First-principles data

Calculations on interstitial Al in α-Al2O3 (space group R-3c) (charge +1, atom: Al with 3 O at 1.79 to 1.80 Å and 1 Al at 2.18 Å, bonded to the defect's own Al) with HSE06 ΔSCF on r²SCAN geometries (remark: such values missed their lab check, which had only other elements) yield an Al 2p BE shift vs. pristine crystal of -2.45 eV.
With r²SCAN ΔSCF, we obtain for the complex formed by the nitrogen self-interstitial and aluminum-site germanium in w-AlN (charge -2, atom: Al with 5 N at 1.85 to 2.03 Å, 2.0 Å from the defect) (remark: such values missed their lab check, which had only other elements) an Al 2p BE shift vs. pristine crystal of -1.37 eV, an Al 2p BE shift due to initial-state effects, relative to the perfect lattice of -1.27 eV and a final-state relaxation contribution to the Al 2p BE shift from the perfect-lattice value of -0.10 eV.